[DFT (LDA)] BaIrPtSi2 (No. 119), lattice fixed to that of BaPtIrGe2: density of electronic states g(E) within roughly 0.2 eV on either side of the Fermi level = 0.514 states/eV per atom
[WC] SrSc2FeO6 (R-3): magnetic moment = 0.20 Bohr magnetons per atom
[DFT (LDA)] Np (No. 129), ε_biax = +3% in the (001) plane: density of electronic states g(E) within roughly 0.2 eV on either side of the Fermi level = 2.729 states/eV per atom, average Fermi velocity = 1.741 10⁵ m/s
[BEEF-vdW] Sc2CrNi9 (P4/mmm), +0.5% uniaxial strain along [001]: cell volume per atom = 12.4 A^3/atom
[PET-OMAD-S (machine-learned potential)] As6B4BiGa4Sb (No. 6): shear modulus (VRH average) = 48.86 GPa, Hill Young's modulus E_H = 122.0 GPa, isotropic Poisson ratio (VRH) = 0.249, aggregate compressional wave velocity V_P = 4.975 km/s, S-wave velocity of the polycrystalline material = 2.878 km/s, θ_D from elastic constants = 354.0 K
[DFT (LDA)] Ni7W (No. 225) (remark: doubtful: it includes the strain energy of another functional's geometry): formation energy per atom = -0.01 eV atom⁻¹
[DFT-PBEsol] KSe2V (No. 194): shear modulus (VRH average) = 40.62 GPa, Hill Young's modulus E_H = 99.85 GPa, stiffness matrix element C11 = 112.4 GPa, stiffness matrix element C12 = 38.79 GPa, stiffness matrix element C13 = 27.91 GPa
[AM05+SOC] MnNi4Pd2Pt (No. 123): density of electronic states g(E) within roughly 0.2 eV on either side of the Fermi level = 1.471 states/eV per atom, maximum local spin moment = 3.448 μ_B, max. abs. orbital moment on a single atom = 0.092 μ_B